Simulation summary

With harmonic transition-state theory on rev-vdW-DF2, we obtain for cleavage of H from the cyclic adsorbate cyclo[C(C(C)(CH3))CHCHC(CH)CHCH]*, leaving cyclo[C(C(C)(CH3))CHCHC(C)CHCH]* and H*, on Ru(10-11) (remark: this method missed its lab check on barriers) a log10 k_fwd (s⁻¹) at 200 °C of 8.7, a log10 k_fwd (s⁻¹) at 300 °C of 9.6, a log10 k_fwd (s⁻¹) at 400 °C of 10.2 and a log10 of the reverse rate constant in s⁻¹ at 300 °C, per site at unit coverages of 6.2.